First-principles data

Calculations on CaRh3B2 [P6/mmm] with DFT (PBE) yield an E_f of -0.62 eV per atom. Calculations on Sr2Ag2ZrS5 [C2/m] with r2SCAN meta-GGA yield a mass per unit volume of 4.73 g/cc, an energy above the lowest-energy combination of other phases of 13 meV atom⁻¹ and a cohesive energy (E_coh) of 4.54 eV per atom. With r2SCAN+rVV10, we obtain for dibasic lead sulfate (Pb3O2(SO4)) [P21/m] a magnetic moment of 0.00 μB/atom. Calculations on Ac2ThO4Br2 [P-3m1] with HSE06 hybrid DFT yield a computed smallest direct band-gap energy Eg,dir of 5.50 eV. With DFT (PBE), we obtain for Ti2TaB6 [P6/mmm] a mass per unit volume of 7.19 g/cc, an energy above the lowest-energy combination of other phases of -1 meV atom⁻¹, a cohesive energy (E_coh) of 7.19 eV per atom and a density of states at the Fermi level of 0.23 per eV per atom. Calculations on NaCoCl3 [Cc] with DFT (PBE) yield a mass per unit volume of 2.06 g/cc and a cohesive energy (E_coh) of 3.16 eV per atom. Calculations on HgIn2SiTe4 [I-42m] with HSE06 hybrid DFT yield a magnetic moment of 0.00 μB/atom. With r2SCAN meta-GGA, we obtain for Ba2NiH5 [I4mm] a magnetic moment of 0.00 μB/atom.